Within GGA-PBE, LaLuAl2O6 (space group R32) (+2.4% biaxial strain in the (0001) plane) is found to have a volume of 11.1 Å³ per atom.
MoCo3GeSi3 (space group R3) was studied in GGA-PBEsol, where its formation energy equals -0.41 eV per atom.
Pb3TeO6 (space group P2_1/m) was studied in rev-vdW-DF2 (remark: doubtful), where its hole mass (harmonic mean over directions) equals 2.133 m_e.
Within r²SCAN, ZnHgSTe (space group P4/mmm) is found to have a formation energy of -0.11 eV per atom.
Co2Cu3Al5 (space group P4/mmm) (lattice parameters set to Pt2Cu3Al5 values) was studied in GGA-PBE, where its magnetic moment equals 0.12 μB per atom.
Ba2ScNbO6 (space group I4/mmm) (lattice parameters set to Sr2ScNbO6 values) was studied in GGA-PBE, where its mean distance to the nearest neighbour equals 2.163 Å and its mean distance from the Ba site to its 12 nearest neighbours equals 2.872 Å.
Mo6CuPt (space group Pm-3) was studied in TPSS (remark: doubtful: it includes the strain energy of another functional's geometry), where its formation energy equals 0.04 eV per atom.
Within r2SCAN+rVV10, Cu3GeO4 (space group C2/m) (on the lattice of Sn3GeO4) is found to have a density of states within about 0.4 eV of the Fermi level of 0.374 states/eV per atom.